Simulation summary

[GGA-PBE] TiSiO4 (titanium orthosilicate) in #5: heat of formation = -2.8 eV per atom
[GGA-PBEsol] PdNi2 in Immm, (010) surface, 3.5 Å film: specific surface energy = 2.3 J/m^2
[PBE+rVV10L] SnGeSe4 in #164, Ga_Sn center, 1 in 4 (remark: doubtful): mean density of states in a window of roughly ±0.4 eV centred on EF = 0.360 states/eV per atom
[TPSS] TiTaTe4 in #164, Hf_Ti center, 1 in 4: mean density of states in a window of roughly ±0.4 eV centred on EF = 0.531 states/eV per atom